PBEsol ΔSCF on r2SCAN geometries run on α-Ge, carbon–oxygen defect pair (C_{Ge}–O_{i}), at the measured lattice, charge 0, atom: Ge with 1 O at 1.77 Å, 1 C at 2.05 Å and 2 Ge at 2.49 Å, 1.8 Å from the defect (remark: such values missed their lab check; one k-point can split like atoms by about 0.3 eV; it made Ge-O's shifts about four times too small) finished: core-level Ge 2p binding-energy shift (relative to the perfect crystal) = 0.47 eV